formula  space group  case  method  remark  result
CrSiO3  Pmma  magnetic ordering: 120° spiral  rev-vdW-DF2  -  theoretical electronic band gap 1.2 eV
CoV5  Cmmm  -  DFT-HSE06  doubtful: it includes the strain energy of another functional's geometry  formation energy per atom 0.0 eV/atom
Sn2Cu4AgNi5  Cm  -  DFT-PBEsol  -  mean density of states in a window of roughly ±0.4 eV centred on EF 0.538 states/eV per atom
AuCs4H3  Fmmm  ordered variant in Fmmm  DFT-HSE06  -  formation energy per atom -0.2 eV/atom
Pd3CoSr2Ge4  P-4m2  -  DFT-PBEsol  -  theoretical electronic band gap 0.0 eV
Na2SeO4  Cmcm  +1.5% uniaxial strain along [010], other dimensions held  DFT-PBEsol  -  direction-averaged hole mass mh (harmonic mean) 3.269 m0; strain energy 0.484 meV atom⁻¹; uniaxial stress (tension positive) 1.066 GPa
elemental bromine (Br)  Cmce  -  r²SCAN+D3(BJ)  -  theoretical electronic band gap 1.7 eV
Ir6UGe6  P6/mmm  -  SevenNet-l3i5 (machine-learned potential)  not the ground state  bulk modulus 200 GPa
K2SI3Br3  Fmm2  +2.4% equibiaxial strain in (001), other strain components zero  DFT-HSE06  -  theoretical smallest valence-to-conduction band gap at the same k-point 1.953 eV
CdAg7  Fmmm  -  DFT-HSE06  -  mean density of states in a window of roughly ±0.2 eV centred on EF 0.239 states/eV per atom
TaCdZnN3  Cm  -  B3PW91  -  onset of the high-absorption region (α ≥ 10/μm) 4.274 eV; reflectance R at λ = 589 nm 18.06 %; optical constant n at 589 nm 2.478; optical constant k at λ = 589 nm 0.000; optical constant n at 193 nm 2.693; optical constant k at λ = 193 nm 1.375
ZnRu3Ta8  P4/mmm  -  DFT-r2SCAN  -  unit-cell edge length a 3.210 Å; c-axis length 19.21 Å; density 15.24 g/cm^3; ⟨dNN⟩ 2.754 Å
ordered Sb2S0.5Se2.5  C2/m  -  DFT-r2SCAN  -  mean density of states in a window of roughly ±0.2 eV centred on EF 0.099 states/eV per atom
ordered Mg0.2Cd0.8O  I4/m  -  DFT-HSE06  -  theoretical electronic band gap 1.3 eV
GaRh2Mn  Fm-3m  tetrahedral magnetic structure  DFT-PBEsol  -  highest spin magnetic moment among all atomic sites 3.544 Bohr magnetons; ΔE vs. the calculation with initially parallel spins 59.35 meV per Mn atom
Fe2Ti2Zr2As3  P1  -  DFT-HSE06  doubtful: it includes the strain energy of another functional's geometry  E − E(Amm2 ordering) 8.983 meV atom⁻¹
AsAuF6  Fm-3m  -  SevenNet-l3i5 (machine-learned potential)  -  formation energy per atom -1.7 eV/atom
AlFe4Hf  F-43m  ferromagnetic alignment  DFT-HSE06  -  highest spin magnetic moment among all atomic sites 2.460 Bohr magnetons
MgCu2SiS2TeSe  P1  -  PET-OMat-S (machine-learned potential)  -  energy difference ΔE with respect to the Cm arrangement having 67% dissimilar-atom pairs 14.42 meV atom⁻¹
PdTeO3  P2_1/m  biaxially strained by +2% in the (001) plane  r²SCAN+rVV10  -  onset of the high-absorption region (α ≥ 10/μm) 2.164 eV; reflectance R at λ = 589 nm 24.51 %; optical constant n at 589 nm 2.895; optical constant k at λ = 589 nm 0.410; optical constant n at 193 nm 1.865; optical constant k at λ = 193 nm 1.329
SnCo2Ni5  I4/mmm  -  DFT-PBEsol  -  bulk modulus 204 GPa
Sn2MgO3  P3m1  -  PET-OMAD-S (machine-learned potential)  -  mean atomic volume 19 Å³/atom
FeTiN  P4/nmm  moments aligned ↑↑↓↓  MS1  -  magnetization M 0.0 μB per atom
PtNiSi  P4/nmm  -  DFT-HSE06  doubtful: it includes the strain energy of another functional's geometry  formation energy per atom -0.8 eV/atom
InBiCa2S5  Cmc2_1  -  DFT-r2SCAN  -  mean atomic volume 24 Å³/atom
In2AuIrMg4  P-6m2  -  MACE-MPA-0 (machine-learned potential)  -  VRH shear modulus G 23.44 GPa; modulus of elasticity (Hill average) 63.34 GPa; C11 110.2 GPa; C12 85.96 GPa; C13 27.23 GPa; C33 139.9 GPa
Nb2TiSi2  P4/mbm  -  SCAN+rVV10  -  mean density of states in a window of roughly ±0.2 eV centred on EF 0.258 states/eV per atom
MoZrSi  P-62m  -  DFT-HSE06  doubtful: it includes the strain energy of another functional's geometry  E − E(Pnma) 117.2 meV atom⁻¹
CrZrSb  Pnma  +1.6% uniaxial deformation along [010], cell otherwise fixed  SevenNet-l3i5 (machine-learned potential)  -  strain energy 1.752 meV atom⁻¹; uniaxial stress (tension positive) 1.812 GPa
Ag2Al  Cmmm  -  DFT-r2SCAN  -  distance from aluminum to the furthest atom in its first coordination sphere 2.974 Å
In2CaI4  C2/m  -  DFT-PBEsol  -  conduction-band effective mass 0.59 m0
HgPb5S3Te3  P3m1  -  DFT-PBEsol  doubtful: the gap is so narrow that the bands may be inverted  direction-averaged hole mass mh (harmonic mean) 0.374 m0